DFT results

compound & symmetry & case & method & remark & electron affinity χ [eV] \\
\hline
monoclinic MgMnBi2S4Cl2 & C2/m & (010) facet, 5.7 Å film & GGA-PBEsol & not the ground state & 4.33 \\
In5P3Sb2 & C2 & (100) surface, 19.4 Å film & r²SCAN & - & 3.51 \\
chalcopyrite InGaAs2 & - & (110) facet, 10.4 Å film & r²SCAN & - & 4.01 \\
K2Ag2GeSe4 & Fddd & (010) surface, 10.2 Å film & MS0 & - & 3.45 \\
orthorhombic SrO3 & Aea2 & (100) facet, 11.7 Å film & GGA-PBEsol & - & 1.84 \\
tetragonal AcZnPO & P4/nmm & (100) facet, 10.2 Å film & HISS & - & 2.40 \\
rhombohedral Ba2AuP & R3m & (11-20) facet, 6.8 Å film & HISS+SOC & - & 2.20 \\
trigonal CsPbTlBr6 & P312 & (11-20) facet, 7.5 Å film & r²SCAN+rVV10 & - & 4.76 \\
HgZn2Te3 & P3m1 & (11-20) surface, 8.8 Å film & HSE06@PBE & - & 3.61 \\
CdGeO3 & C2/c & (001) surface, 7.9 Å film & GGA-PBEsol & - & 5.57 \\
CuInS2 & - & (010) film, about 8 Å thick (on the ordered crystal's own axes) & HSE & - & 4.02 \\
Na2InGaSe4 & I-4 & (100) surface, 6.7 Å film & optB88-vdW & - & 4.22 \\
trigonal ZrSn2Se6 & P-31m & nanosheet, 1 layer & r²SCAN+D3(BJ) & - & 5.78 \\
tetragonal NiAlS2 & I-42d & (110) facet, 7.3 Å film & HSE & - & 3.95 \\
BaSe2O5 & C2/c & sheet, 1 layer & r²SCAN+D3(BJ) & - & 2.84 \\
tetragonal CdZnS2 & I-42d & (110) facet, 6.0 Å film & r²SCAN & - & 3.71 \\